Computed values

crystal; space group; system; theory; remark; surface energy [J m⁻²]; observed
HfZrAuAg; P4mm; (110) surface, 4.9 Å film; DFT (PBEsol); -; 1.65; -
WPt2Ni; I4/mmm, #139; (100) slab, 5.7 Å slab; EAM (force field); -; 2.26; -
Ta2AlO6; P42/mnm; (001) surface, 13.4 Å film; DFT (PBEsol); -; 1.96; -
Zr3Ir2RhAl3; P-62m, #189; (10-10) slab, 6.1 Å slab; MACE-MPA-0 (machine-learned potential); -; 1.93; -
Sr2ZnAl3; Cm, #8; (010) slab, 7.0 Å slab; DFT (r2SCAN); -; 0.90; -
Hf2WTiC4; R3m, #160; (11-20) slab, 7.9 Å slab; hybrid DFT (HSE06); doubtful: it includes the strain energy of another functional's geometry; 3.46; -
WCu4Al3; P4/mmm, #123; (110) slab, 5.8 Å slab; DFT (r2SCAN); -; 1.51; -
Mg4Au3In; R-3m, #166; (10-10) slab, 5.4 Å slab; DFT (PBEsol); doubtful: the cells may differ in a second way, such as a distortion that only some of them made, so their differences needn't come from the stated change; 0.84; -
MgGa3; Pm-3m, #221; (111) slab, 11.9 Å slab; DFT (r2SCAN); -; 0.51; -
HfPd4Zn5; P4/mmm, #123; (110) slab, 6.5 Å slab; DFT (PBEsol); -; 1.48; -
TlCdSbBr6; P312, #149; (11-20) slab, 10.7 Å slab; DFT (r2SCAN); -; 0.14; -
ZrTa3Ga2; Fmm2, #42; (110) slab, 8.9 Å slab; DFT (PBEsol); -; 2.38; -
ordered MgSe0.5Te0.5; R3m, #160; (11-20) slab, 6.6 Å slab; HSE12; doubtful: it includes the strain energy of another functional's geometry; 0.41; -
Ag8Cu; P-1, #2; (100) slab, 9.4 Å slab; r²SCAN+SOC; doubtful: it includes the strain energy of another functional's geometry; 1.12; -
ordered CdS0.4Se0.6; C2, #5; (100) slab, 14.2 Å slab; DFT (r2SCAN); -; 0.73; -
InAlNSb; P3m1, #156; (11-20) slab, 3.9 Å slab; DFT (r2SCAN); -; 0.20; -
SrZn2InGa; Imm2; (010) surface, 8.7 Å film; BLYP; doubtful: it includes the strain energy of another functional's geometry; 0.59; -
Au8Cu; I4/mmm, #139; (001) slab, 5.9 Å slab; MACE-MPA-0 (machine-learned potential); -; 0.90; -
MgAgCl3; R-3, #148; (11-20) slab, 13.0 Å slab; HSEsol; doubtful: it includes the strain energy of another functional's geometry; 0.24; -
columbium; Fd-3m, #227; (111) slab, 6.6 Å slab; WC; doubtful: it includes the strain energy of another functional's geometry; 2.57; Nb (Im-3m): mean surface energy 2.1 J/m² (high temperature, printed temperature unit doubtful)
SrPb2Te3; P-3m1, #164; (11-20) slab, 11.5 Å slab; MACE-MPA-0 (machine-learned potential); -; 0.38; -
ordered K0.6Na0.4I; Immm, #71; (010) slab, 6.8 Å slab; SevenNet-l3i5 (machine-learned potential); -; 0.05; -
Mg3Zr4; P63/m, #176; (0001) slab, 12.4 Å slab; DFT (r2SCAN); -; 1.33; -
Ni3Ge; Pmmn; (001) surface, 8.6 Å film; DFT (LDA); doubtful: it includes the strain energy of another functional's geometry; 1.97; -
Sc4CS3; I4/mmm, #139; (100) slab, 5.0 Å slab; DFT (PBEsol); -; 0.70; -
Hf2Zr3N4; P-3m1, #164; (10-11) slab, 8.2 Å slab; DFT (LDA); doubtful: it includes the strain energy of another functional's geometry; 2.59; -
Ag2CuSn; Pmmn, #59; (100) slab, 9.2 Å slab; DFT (PBEsol); -; 0.82; -
VW4Si3; I4/mcm, #140; (100) slab, 9.6 Å slab; PET-OMat-S (machine-learned potential); -; 2.79; -
HfTaCN; P3m1, #156; (11-20) slab, 7.7 Å slab; DFT (r2SCAN); -; 3.25; -
Ta5Mo4Pt; P4/mmm, #123; (101) slab, 9.5 Å slab; optB88-vdW; doubtful: it includes the strain energy of another functional's geometry; 3.17; -
Heusler TaNi2Ga; -; (110) slab, 4.2 Å slab; DFT (r2SCAN); -; 2.04; -
CaMgSb2; Pmmn, #59; (100) slab, 4.4 Å slab; DFT (PBEsol); -; 0.57; -